DFT results

| Formula | Space group | Theory | Result |
|---|---|---|---|
| BiSc2WO8 | Cmmm | r2SCAN | number of electrons in occupied 5d states per W atom 3.0; centroid of the occupied W 5d PDOS (E_F = 0) -5.35 eV; number of electrons in occupied 2p states per O atom 4.9; centroid of the occupied O 2p PDOS (E_F = 0) -3.40 eV |
| triclinic Cl3MoN | #2 | r2SCAN+rVV10 | Bader partial charge averaged over Mo sites 2.24 e; Bader partial charge averaged over N sites -0.88 e; Bader partial charge averaged over Cl sites -0.45 e |
| CdPtSn2O6 | Cmmm | r2SCAN | formation enthalpy -1.5 eV/atom |
| trigonal MoO6ScW | #163 | r2SCAN+U | B/G 1.92; compressional wave velocity 6.85 km s⁻¹; transverse elastic wave velocity v_t 3.80 km s⁻¹; average acoustic velocity 4.23 km s⁻¹; θ_Debye 556 K; theoretical minimum κ_L 1.6 W/(m·K) |